## orthorhombic LiInSi2O6 (Pmm2)
MACE-MPA-0 (machine-learned potential) results
Voigt–Reuss–Hill shear modulus: 59.39 GPa
Young's modulus (Voigt–Reuss–Hill average): 155.2 GPa
Hill-averaged Poisson ratio: 0.307
polycrystalline P-wave velocity: 7.063 km s⁻¹
polycrystalline transverse sound velocity: 3.728 km s⁻¹
Debye temperature from elastic constants: 564.1 K

## NbTiO4 (P4/mmm)
MACE-MPA-0 (machine-learned potential) results
Voigt–Reuss–Hill shear modulus: 57.59 GPa
Young's modulus (Voigt–Reuss–Hill average): 160.0 GPa
c11: 324.6 GPa
c12: 276.5 GPa
c13: 113.9 GPa
c33: 503.3 GPa

## monoclinic Al6P2As3Sb (Cm)
PET-OMAD-S (machine-learned potential) results
Voigt–Reuss–Hill shear modulus: 36.11 GPa
Young's modulus (Voigt–Reuss–Hill average): 92.07 GPa
Hill-averaged Poisson ratio: 0.275
Vickers hardness HV from an empirical formula: 5.452 GPa
polycrystalline P-wave velocity: 5.812 km s⁻¹
polycrystalline transverse sound velocity: 3.238 km s⁻¹

## trigonal ZrSSe (P3m1)
MACE-MPA-0+D3(BJ) (machine-learned potential) results
Voigt–Reuss–Hill shear modulus: 22.56 GPa
Young's modulus (Voigt–Reuss–Hill average): 55.78 GPa
c11: 126.8 GPa
c12: 22.84 GPa
c13: 8.14 GPa
c33: 39.19 GPa

## monoclinic Al8C3Sn3 (C2/m)
PET-OMat-S (machine-learned potential) results
Voigt–Reuss–Hill shear modulus: 22.94 GPa
Young's modulus (Voigt–Reuss–Hill average): 62.08 GPa
Hill-averaged Poisson ratio: 0.353
polycrystalline P-wave velocity: 5.020 km s⁻¹
polycrystalline transverse sound velocity: 2.391 km s⁻¹
Debye temperature from elastic constants: 305.7 K

## monoclinic ScAlO3 (scandium aluminate) (Cm)
rigid-ion Morse (force field) results
Voigt–Reuss–Hill shear modulus: 73.66 GPa
Young's modulus (Voigt–Reuss–Hill average): 194.0 GPa
Hill-averaged Poisson ratio: 0.317
polycrystalline P-wave velocity: 8.546 km s⁻¹
polycrystalline transverse sound velocity: 4.426 km s⁻¹
Debye temperature from elastic constants: 671.6 K
lab value: ScAlO3 (Pnma): transverse speed of sound 4.86 km/s (polycrystal, bulk density 4.15 g/cm3); ScAlO3 (perovskite, Pnma): shear modulus 140 GPa (isotropic aggregate value), longitudinal speed of sound 10.08 km/s (isotropic aggregate value)

## chalcopyrite CuGaTe2 (I-42d), on the lattice of CuAlTe2
PET-OMAD-S (machine-learned potential) results
Voigt–Reuss–Hill shear modulus: 22.44 GPa
Young's modulus (Voigt–Reuss–Hill average): 58.95 GPa
c11: 71.09 GPa
c12: 43.56 GPa
c13: 43.50 GPa
c33: 70.59 GPa
lab value: unstrained CuGaTe2 (chalcopyrite, I-42d): Young's modulus 60.4 GPa (ultrasound)

## trigonal GeSi5 (P3m1)
PBEsol results
Voigt–Reuss–Hill shear modulus: 60.42 GPa
Young's modulus (Voigt–Reuss–Hill average): 148.0 GPa
c11: 178.1 GPa
c12: 50.39 GPa
c13: 40.98 GPa

## tetragonal Al3P2As (I-4m2)
GFN1-xTB (tight binding) results
Voigt–Reuss–Hill shear modulus: 34.80 GPa
Young's modulus (Voigt–Reuss–Hill average): 89.41 GPa
c11: 123.9 GPa
c12: 29.93 GPa
c13: 53.91 GPa
c33: 98.98 GPa

## hexagonal BP (boron phosphide) (P6_3/mmc)
optB88-vdW results
Voigt–Reuss–Hill shear modulus: 47.30 GPa
Young's modulus (Voigt–Reuss–Hill average): 116.2 GPa
c11: 398.2 GPa
c12: 103.7 GPa
c13: 0.01 GPa
c33: 30.82 GPa
lab value: BP (F-43m): shear modulus 136 GPa, Young's modulus 324 GPa

## orthorhombic SrPbRu2O6 (Amm2)
MACE-MPA-0 (machine-learned potential) results
Voigt–Reuss–Hill shear modulus: 50.67 GPa
Young's modulus (Voigt–Reuss–Hill average): 133.7 GPa

## cubic Ba2BiTaO6 (Fm-3m)
MACE-MPA-0+D3(BJ) (machine-learned potential) results
Voigt–Reuss–Hill shear modulus: 51.61 GPa
Young's modulus (Voigt–Reuss–Hill average): 137.8 GPa
c11: 259.4 GPa
c12: 79.30 GPa
c44: 34.93 GPa
Hill-averaged Poisson ratio: 0.335